| formula | symmetry | system | functional | remark | result |
|---|---|---|---|---|---|
| RhAl | Pm-3m | interstitial Cl, under 1 bar of Cl2, if no compound forms | DFT-r2SCAN | not checked against measurements; the small cell strains the interstitial, raising its energy | log10 of the solubility in Cl atoms per host atom (100 °C) -102.1; log10 of the solubility in Cl atoms per host atom (400 °C) -58.5; log10 of the solubility in Cl atoms per host atom (800 °C) -38.2 |
| amorphous InGaZnO4 (cooled at 270 K/ps) | - | Zn atom (bonded to 4 O; 3.93 Å from the defect) at an O vacancy holding two H (charge +2; as one H on metal and a hydroxyl; the missing O was bonded to 2 In and 1 Ga; nearest metals Ga at 1.8 Å, In at 2.4 Å, Zn at 2.9 Å, In at 3.0 Å and In at 3.7 Å) | LAK on r2SCAN geometries | such values missed their lab check; a learned potential made the glass | quadrupole coupling C_Q of ⁶⁷Zn 19.7 MHz |
| gas-phase DEA reaction RhF₂Cl + e⁻ → RhFCl + F⁻ | - | - | r2SCAN-D4//ωB97X-D3(BJ) | not checked against measurements | thermochemical threshold energy at 0 K 0.13 eV |
| amorphous Ga₂O₃ | - | Ga atom (bonded to 4 O and 1 H; to 5 O without the defect; 1.78 Å from the defect) at an O vacancy holding two H (charge +2; as one H on metal and a hydroxyl; the missing O was bonded to 3 Ga; nearest metals Ga at 1.8 Å, Ga at 1.8 Å, Ga at 2.6 Å, Ga at 3.1 Å and Ga at 3.5 Å) | HSE06 on r2SCAN geometries | such values missed their lab check; a learned potential made the glass | quadrupole coupling C_Q of ⁷¹Ga -12.3 MHz |
| germanium (Ge) | - | substitutional La (La_{Ge}), atoms exchanged with reservoirs of the pure elements | r2SCAN with HSE06 band edges | an unsure finite-size correction; not converged with the cell's size; not checked against measurements | formation energy with Fermi level in mid gap 0.81 eV; most stable charge with Fermi level in mid gap 1 e |
| random zinc-blende InP0.75As0.25 alloy | - | - | DFT-r2SCAN | - | lattice constant a 5.957 Å; mean As-In bond length 2.628 Å; mean In-P bond length 2.564 Å |
| free pair of neutral scandium and gallium atoms | - | lowest electronic state found, head-on collision, vs. center-of-mass energy | scalar-relativistic Hartree-Fock | not checked against measurements | distance of closest approach (at 1000 eV) 0.524 Å; distance of closest approach (at 3000 eV) 0.3587 Å |
| Y-doped wurtzite Ga₀.₇₅Sc₀.₂₅N with Y on 12.5% of cation sites | - | σ = 0, single SQS configuration, Ga₃₀Sc₁₂Y₆N₄₈ | r2SCAN+rVV10 | - | density 5.229 g/cm³; effective polar phonon frequency (perpendicular to c) 514 cm-1; effective polar phonon frequency (along c) 418 cm-1 |
| near-interface V_O at Si(001)/SiO₂, interface model 2 | - | 5.0 Å into the amorphous SiO2 from interface 1, total charge 0, reaction: Si-Si + H2O → Si-OH + H-Si | DFT-r2SCAN | one path at one site in one model; may include a change elsewhere in the stack; only H's modes are counted, with one too many at the saddle; not checked against measurements | zero-point correction to the forward barrier (with hydrogen) -0.062 eV; zero-point correction to the forward barrier (with deuterium) -0.044 eV; zero-point correction to the reverse barrier (with hydrogen) -0.007 eV; zero-point correction to the reverse barrier (with deuterium) -0.005 eV; zero-point correction to the reaction energy (with hydrogen) -0.055 eV; zero-point correction to the reaction energy (with deuterium) -0.039 eV |
| Ta(NH)Cl₂* + H* → Ta(NH)Cl* + HCl* on the N-terminated ε-TaN(101̄1) surface | - | - | rev-vdW-DF2 | this method missed its lab check; a lower path, on which other bonds change too, may exist; the barrier may be far too high, as the path may not begin at the reactant's lowest pose; the saddle is mainly another motion than the bond's breaking; a reactant or product has no intact minimum | activation barrier from the separately adsorbed reactants 3.68 eV |
| a shorted capacitor of tetragonal (P4mm) BaTiO3 (001) between VN(001) electrodes | - | 17 cation planes thick, ending in BaO, rock-salt VN strained to fit the film, abrupt single-domain model, at the interface that the polarization points away from | r2SCAN+rVV10 | not checked against measurements | distance from the film's outermost cations to the electrode's first plane 2.80 Å; buckling of the electrode's first plane 0.71 Å; Bader charge of the nearer half of the electrode 1.35 e/nm²; mean Bader charge of the film's outermost O -1.23 e; greatest height of the film's O beyond its outermost cations 0.61 Å |
| magnesium monoxide (MgO) | - | Gd incorporated on the Mg sublattice (Gd_{Mg}), q = +1, without phonon-carrier scattering | HSE06 (partly with r2SCAN force constants) + T-matrix and Boltzmann transport | the same calculation in r2SCAN missed its lab check on dopants that give free carriers; the defect's scattering is probably a little low | lattice thermal conductivity at 300 K (1e17 defects/cm³) 54.8 W/(m K); lattice thermal conductivity at 300 K (1e18 defects/cm³) 54.4 W/(m K); lattice thermal conductivity at 300 K (1e19 defects/cm³) 51.1 W/(m K); lattice thermal conductivity at 300 K (1e20 defects/cm³) 36.2 W/(m K); lattice thermal conductivity at 300 K (1e21 defects/cm³) 14.0 W/(m K) |
| single Ag adatom on clean AlN(101̄0) | - | - | transition-state theory on PBEsol with r2SCAN+rVV10's prefactor | the same calculation in r2SCAN+rVV10 missed its lab check on barriers | rate per path of hopping in the second easiest direction (25 °C) 790 s⁻¹; rate per path of hopping in the second easiest direction (100 °C) 69000 s⁻¹; rate per path of hopping in the second easiest direction (250 °C) 1.1e+07 s⁻¹; rate per path of hopping in the second easiest direction (400 °C) 1.9e+08 s⁻¹ |
| Al₇BN₈ | Cm, monoclinic | Ru incorporated on the B sublattice (Ru_{B}), alloy with an ordered atomic arrangement | DD-RSH-CAM | less sure for a partly filled d or f shell | transition level above valence band (+2/+1) 1.00 eV; transition level below conduction band (+2/+1) 4.92 eV; transition level above valence band (+1/0) 2.63 eV; transition level below conduction band (+1/0) 3.29 eV; transition level above valence band (0/-1) 3.23 eV; transition level below conduction band (0/-1) 2.68 eV |
| Nb₅Sb₄ | I4/m, tetragonal | r2SCAN-optimized geometry | LAK | - | mean Fermi velocity 3.81 ×10⁵ m/s |
| aqueous HO₂⁻ etch step that breaks the Si-O bond of the SiO₂ model cluster Si(OSiH₃)₂F-OSiH₃ but not the etchant's O-O bond | - | 3 extra explicit H2O, [etchant] = 1 M, associative pathway | ωB97M-V/C-PCM//B3LYP-D4 | this method missed its lab check; the change with temperature is unreliable | log10 of the Eyring rate per bond in s⁻¹ (80 °C, 1 mol/L of etchant) 2.1 |
| the gas-phase dissociation Ge(O)Me → GeO + CH3 | - | - | r2SCAN-D4//ωB97X-D3(BJ) | not checked against measurements | bond dissociation energy at 0 K 0.62 eV |
| amorphous In₂O₃ | - | In atom (neighbours O at 2.07, 2.11, 2.12 and 2.27 Å; nearest metal In at 3.04 Å; 2.11 Å from the defect) at an O vacancy (charge +1; the missing O was bonded to 3 In; nearest metals In at 2.0 Å, In at 2.1 Å, In at 2.5 Å, In at 3.4 Å and In at 3.7 Å) | DFT-r2SCAN | a learned potential made the glass; this form is never the stable one in HSE06 | net s spin on the atom (in its PAW sphere) 0.038 electrons; net p spin on the atom (in its PAW sphere) 0.052 electrons; net d spin on the atom (in its PAW sphere) 0.011 electrons |
| Si(100)-(2×1) with coadsorbed NH₂ and H (one pair per dimer, all NH₂ along one edge of the dimer row) | - | band of the Si-H stretch of SiH bonded to three Si (4 modes per cell), 1.2 nm² surface cell | DFT-PBEsol | - | mean length of the stretching bonds 1.512 Å |
| HfZrO4 | Pc | Sr on Hf's site next to interstitial H, polar orthorhombic phase, Hf and Zr in alternate (001) planes, charge -3, C1 symmetry | DFT-r2SCAN | - | bond length H-Zr (at the defect) 2.009 Å; net spin moment 0 μB |
| Cl(ads) on CoSi₂(111) (Si termination, Co precoverage 2.7 nm⁻²) | - | supercell area of 1.12 nm² | r2SCAN+rVV10//rev-vdW-DF2 | the same calculation in rev-vdW-DF2 missed its lab check on clean surfaces; may include the slab's own magnetism | adsorption energy (negative if bound) -3.18 eV; change in adsorption energy from the clean surface (positive if weaker) 0.19 eV |
| gas-phase dissociation HfEt(NMe2)⁺ (rearranged) → HfEt⁺ (rearranged) + NMe2 | - | - | ωB97M-V//ωB97X-D3(BJ) | not checked against measurements; spin-contaminated | dissociation energy at 0 K 4.28 eV |
| gaseous ZrCl3(dmp)⁻ | - | doublet, anion of: trichloro(3-dimethylaminopropyl)zirconium | ωB97X-D3(BJ) | - | highest Hirshfeld spin population on one Cl atom 0.06; Hirshfeld spin population on the 3-dimethylaminopropyl ligand 0.08 |
| cubic yttrium sesquioxide | - | H–N complex (Hᵢ–N_{O}), energetically preferred configuration in each charge state | DFT-HSE06 | the pair may not be bound; the supercell may bias an open shell's anisotropy; not checked against measurements | transition level above the valence band top at a hydrostatic volume change of -1.5% (+3/0) 1.224 eV; transition level above the valence band top at a hydrostatic volume change of +1.5% (+3/0) 1.285 eV; transition level above the valence band top at -2% biaxial strain in the (001) plane in the most favourable orientation (+3/0) 1.237 eV; transition level above the valence band top at +2% biaxial strain in the (001) plane in the most favourable orientation (+3/0) 1.296 eV; transition level above the valence band top at -1% strain under uniaxial stress along [110] in the most favourable orientation (+3/0) 1.254 eV; transition level above the valence band top at +1% strain under uniaxial stress along [110] in the most favourable orientation (+3/0) 1.264 eV |
| gas-phase dissociative ionization e⁻ + dmamp → (CH3)2NCH2C(CH3)2⁺ (rearranged) + O + 2 e⁻ | - | parent molecule: 1-dimethylamino-2-methyl-2-propoxyl radical | B2GP-PLYP-D3(BJ)//ωB97X-D3(BJ) | not checked against measurements | thermochemical threshold energy at 0 K 9.16 eV |
| Ir₂CaGe₂ | I4/mmm, tetragonal | r2SCAN-optimized geometry | HSE06 + Boltzmann transport with a constant relaxation time | the same calculation in r2SCAN missed its lab check on Hall coefficients for a constant mean free path | ordinary weak-field Hall coefficient at 295 K (negative if electron-like) (field along a) 3.59 ×10⁻¹⁰ m³/C; ordinary weak-field Hall coefficient at 295 K (negative if electron-like) (field along c) -1.15 ×10⁻¹⁰ m³/C; ordinary weak-field Hall coefficient at 295 K (negative if electron-like) (averaged over directions) 2.01 ×10⁻¹⁰ m³/C |
| bilayer α-In₂Se₃ (tetrahedral sides facing each other) sliding from AcBbA BcCaB to AcBbA CaAbC stacking | - | biaxial strain ε = -4%, site order: bottom to top, uppercase = anion | DFT (LDA) | not checked against measurements; a layer's own planes slip at some shifts, so it may keep its form only by symmetry | lattice constant (fixed at the lone layer's with this strain) 3.822 Å; change in the electrostatic potential step (vacuum above minus below) 39.2 mV; switchable 2D polarization (half the magnitude of the change in the vertical dipole per area) 0.174 pC/m; peak interlayer shear stress 296 MPa |
| amorphous oxide with a metal composition of In:Ga:Zn = 1:1:4 | - | O atom (bonded to 1 Ga and 2 Zn; 3.94 Å from the defect) at an O vacancy (charge +2; the missing O was bonded to 1 In and 3 Zn; nearest metals Zn at 1.9 Å, Zn at 2.1 Å, In at 2.2 Å, Zn at 2.5 Å and Zn at 3.6 Å) | DFT-r2SCAN | not checked against measurements; a learned potential made the glass; without the cell's charged background, about 0.2 eV higher per unit of positive charge; with the core hole its sign may differ | initial-state O 1s binding-energy shift (relative to its element's mean in the defect-free film) -0.39 eV; initial-state O 1s binding-energy shift (relative to the same atom without the defect) 0.09 eV |
| α-cristobalite SiO₂(101) at a coverage of 4.9 Cl nm⁻² | - | reaction Ru(tmm)(CO)3 → Ru(tmm)(CO)2* + CO (Ru(tmm)(CO)3 = tricarbonyl(trimethylenemethane)ruthenium), at a gas pressure of 10 Pa, in a 1.63 nm² simulation cell | transition-state theory on optB88-vdW//r2SCAN+rVV10 | r2SCAN+rVV10 missed its lab check on sticking probabilities | log10 of the net rate per site in s⁻¹, ignoring competing reactions (150 °C) -13.4; log10 of the net rate per site in s⁻¹, ignoring competing reactions (250 °C) -10.6; log10 of the net rate per site in s⁻¹, ignoring competing reactions (350 °C) -8.7; log10 of the net rate per site in s⁻¹, ignoring competing reactions (450 °C) -7.4 |
| Ga-substituted polar orthorhombic ZrO₂ with Ga on 6.25% of cation sites and 1.56% of the O sites vacant to compensate it | - | (001) film, ε_xx = ε_yy = -1%, single SQS cell (Zr₃₀Ga₂O₆₃) | DFT (LDA) | not checked against measurements | mean static permittivity (at fixed strain) 27.5; static permittivity normal to the film (at fixed strain) 35.2; mean optical permittivity 5.43; static permittivity along the long axis a (at fixed strain) 20.8; static permittivity along b (at fixed strain) 26.5; static permittivity along the polar axis c (at fixed strain) 35.2 |
| gaseous WCl3 | - | 10 Pa in a N₂ background of 100 Pa | unimolecular rate theory on r2SCAN-D4//PBE0-D3(BJ) | the same calculation in ωB97M-V missed its lab check on main-group rates; a ground state's spin is unsure | log10 of an upper bound on the total one-step unimolecular decomposition rate in s⁻¹ (100 °C) -46.2; log10 of an upper bound on the total one-step unimolecular decomposition rate in s⁻¹ (200 °C) -33.7; log10 of an upper bound on the total one-step unimolecular decomposition rate in s⁻¹ (300 °C) -25.7; log10 of an upper bound on the total one-step unimolecular decomposition rate in s⁻¹ (400 °C) -20.1 |
| a-GaZnO (Ga:Zn = 5:1) | - | Ga atom (neighbours O at 1.84, 1.86, 1.89, 1.96 and 2.06 Å; nearest metal Ga at 2.84 Å; 2.56 Å from the defect) at an O vacancy (charge +2; the missing O was bonded to 3 Ga; nearest metals Ga at 2.3 Å, Ga at 2.3 Å, Ga at 2.6 Å, Ga at 2.8 Å and Ga at 3.5 Å) | LAK on r2SCAN geometries | such values missed their lab check; a learned potential made the glass | quadrupole coupling C_Q of ⁷¹Ga 21.5 MHz; field-gradient asymmetry η 0.81 |